Calculated properties

formula, case, theory, remark, result
interstitial carbon near the 4H-SiC(1-100)/SiO2 interface, "1.1 Å from interface 1 on the a-SiO2 side, q = +2: 1 C + 1 O neighbours, q = -2: 1 O neighbours", HISS, one site in one model; shallow levels aren't counted; includes a wider rearrangement of the stack; its rebonding leaves an atom further out short of a bond, stable charge with the Fermi level at the VBM of 4H-SiC 1 e; stable charge with the Fermi level at the CBM of 4H-SiC -1 e
rhombohedral perovskite lanthanum aluminium oxide, "Sr-on-La substitution (Sr_La), total magnetic moment 1 μB for q = 0 and 0 μB for q = -1", HISS, -, mass-weighted displacement ΔQ between the charge states (0/-1) 2.98 amu^½ Å; largest displacement of an atom between the charge states (0/-1) 0.13 Å